First-principles data

crystal & system & method & remark & result \\
\hline
pristine GaN (10$\bar{1}$0) facet & surface Ga atom (bonded to H and 3 N; 0.1 Å below the adsorbate-free surface's top heavy atom) beside reacted B2H6 (rearranged), coverage 1.01 × 10¹⁴ cm⁻² & r2SCAN ΔSCF on r2SCAN+rVV10 geometries & its lab check passed, but had no case like this; its calibration, in a metal, may not carry over; other products may be lower & Ga 2p3/2 binding energy (referenced to the vacuum level of the adsorbate-free surface, calibrated to one measured line) 1122.47 eV \\
β-phase Ga$_2$O$_3$ (010) facet with a hydroxyl layer of 5.8 terminally bound and 5.8 bridge-bonded OH per nm² & surface Ga atom (bonded to 4 O, and to F of the adsorbate; 1.9 Å below the adsorbate-free surface's top heavy atom) beside reacted HF (split into F (on Ga) and H2O (with OH from the slab, with no bond to the surface)), coverage 0.73 × 10¹⁴ cm⁻² & r2SCAN ΔSCF on r2SCAN+rVV10 geometries & its lab check passed, but had no case like this; its calibration, in a metal, may not carry over; other products may be lower & Ga 2p3/2 binding energy (referenced to the vacuum level of the adsorbate-free surface, calibrated to one measured line) 1122.84 eV \\
bare Co(0001) & Ga atom (bonded to 3 C, and to 3 Co of the surface) of intact adsorbed GaMe3, coverage 1.19 per nm² & r2SCAN ΔSCF on r2SCAN+rVV10 geometries & its lab check passed, but had no case like this; its calibration, in a metal, may not carry over; at best metastable, as a reacted form is lower & Ga 2p3/2 core-level binding energy relative to E$_F$ (calibrated against one experimental peak) 1115.70 eV \\
bixbyite-phase In$_2$O$_3$(111) after hydroxylation, with 3.4 OH/nm² in bridging positions & Ga atom (in C4H10Ga; bonded to 2 C, and to 2 O of the surface) of the adsorbed product of the step O-H* + GaEt3 → O-GaEt2* + C2H6, coverage 0.56 × 10¹⁴ cm⁻² & PBEsol ΔSCF on r2SCAN+rVV10 geometries & its lab check passed, but had no case like this; its calibration, in a metal, may not carry over; the product may have lower forms & Ga 2p3/2 binding energy (referenced to the vacuum level of the adsorbate-free surface, calibrated to one measured line) 1120.80 eV \\
bare GaAs(110) & surface Ga atom (bonded to 3 As, and to N of the adsorbate; 0.4 Å below the adsorbate-free surface's top heavy atom) beside intact adsorbed NH3, coverage 0.74 per nm² & r2SCAN ΔSCF on r2SCAN+rVV10 geometries & its lab check passed, but had no case like this; its calibration, in a metal, may not carry over & Ga 2p3/2 binding energy (referenced to the vacuum level of the adsorbate-free surface, calibrated to one measured line) 1121.90 eV \\